Calculated properties

| formula | symmetry | system | functional | remark | static k value |
|---|---|---|---|---|---|
| CsNaTe | No. 187 | - | DFT-PBEsol | - | 9.8 |
| ordered Mg0.25Cd0.75S | No. 156 | uniaxially strained by +3% along [0001], zero transverse strain | DFT-PBEsol | doubtful | 9.1 |
| Ca2MgSe3 | No. 164 | - | DFT (r2SCAN) | - | 13.0 |
| B2NP | No. 115 | - | DFT-PBEsol | doubtful | 10.5 |
| Cd5S4Se | R3m | - | DFT (r2SCAN) | doubtful | 9.3 |
| Li3NbS3Te | R3m | +1% biaxial strain in the (0001) plane | DFT (r2SCAN) | - | 4.4 |
| Ba2Ga4SeS3Te4 | Pm | - | DFT-PBEsol | doubtful | 12.0 |
| LuAgSSe | No. 166 | biaxial ε∥ = +3%, (11-20) plane | DFT-PBEsol | doubtful | 24.6 |
| CsInS2 | No. 15 | - | DFT-PBEsol | - | 8.2 |
| LuSc3N4 | P-6m2 | - | DFT-PBEsol | doubtful | 62.2 |
| Cs2ScInI4Br2 | No. 2 | - | DFT-PBEsol | - | 13.4 |
| Be2Mg2STe3 | No. 115 | - | DFT (r2SCAN) | - | 12.4 |
| Mg2Zn2STe3 | No. 25 | - | DFT (r2SCAN) | - | 9.1 |
| CuPS3 | No. 136 | pressure: 2 GPa | DFT (r2SCAN) | - | 8.6 |
| RbLiMg3O4 | No. 8 | - | DFT-PBEsol | - | 9.3 |
| Ba4Se3Te | I4/mmm | +1% uniaxial strain along [110], other dimensions held | DFT (r2SCAN) | - | 13.4 |